Compound	Space group	Theory	Result	experiment
rhombohedral BiAlO₃	R3c	DFT (r2SCAN)	density 8.473 g cm⁻³; average distance from each atom to its closest neighbor 1.956 angstrom; unit-cell edge length a 5.373 angstrom; c lattice constant 13.36 angstrom; Bi-site bond length averaged over the 6 nearest neighbours 2.413 angstrom	density = 8.201 g/cm³ (perovskite, from unit-cell volume), a = 5.375, c = 13.393 Å (trigonal)
CaRh3SnGe	P-6m2	hybrid DFT (HSE06)	highest phonon frequency at q = 0 for the cell used in the calculation 308.5 1/cm	-